Calculated properties

r2SCAN with spin-orbit coupling predicts that rhombohedral Sc₂SeS (R3m) has a r2SCAN mean spin splitting at E_F of 7 meV.
DFT (r2SCAN) predicts that tetragonal CaBe₂Ge₂ (calcium beryllium germanide) (P4/nmm) has a magnetic moment per atom of 0.0 μB/atom.
DFT (PBEsol) predicts that the (151) surface of Mn2AlB2 MAB phase (Cmmm) has a work function of 4.7 eV.
DFT (r2SCAN) predicts that monoclinic Sn₅MgY₂CaSr₃O₁₈(10-1) surface (P2₁/m) has a valence band maximum below the vacuum level of 6.5 eV.
DFT (r2SCAN) gives a (116)-oriented surface of tetragonal Fe₅CoB₂ (iron cobalt boride) (I-4m2) a γ_surf of 2.7 J m⁻².
r2SCAN+DMFT at 600 K with no U on the anions gives trigonal ScTi₂N₃ (scandium titanium nitride) (P-3m1) a ratio of DMFT to DFT optical spectral weight up to 0.5 eV of 98 %, a daylight transmittance at a film thickness of 10 nm from dynamical mean-field theory of 75 %, a solar absorptance α_s of the smooth metallic surface (DMFT) of 38 %, an α(633 nm) from DMFT of 39.9 per μm, a R(633 nm) from DMFT of 61 % and an E_g from paramagnetic DMFT optics of 0.0 eV.
DFT (PBEsol) gives Li2AlB2 (R-3m) an ω_log of 28.4 meV, a defect-free London length λ_L of 35 nm, a superconducting coherence length in the clean limit of 117 nm, a superconducting gap variation over the Fermi surface of 207 % and a λ_ep⟨(ħω)²⟩ of 1575 meV².
r2SCAN+rVV10 predicts that monoclinic Tl₂GeS₄ (C2/m) has a ρ_calc of 5.47 g/cc, an energy above the convex hull of competing phases of 22 meV atom⁻¹ and a cohesive energy of 3.41 eV/atom.